DFT results

HSE06 ΔSCF on r²SCAN+rVV10 geometries predicts that a surface Zn atom (bonded to O and 2 F, and to 2 F of the adsorbate; 2.6 Å below the adsorbate-free surface's top heavy atom) beside intact adsorbed MoF6 on fluorinated wurtzite ZnO(10-10) slab, 11.9 F per nm² (coverage 0.75 per nm²) (remark: its lab check passed, but had no case like this; the surface is metastable, as it has a lower form; partly dissociated, with a bond stretched by over 18%; at best metastable, as a reacted form is lower; a bond of the surface opens) has a ΔEB(Zn 2p3/2) relative to the substrate line of 1.29 eV.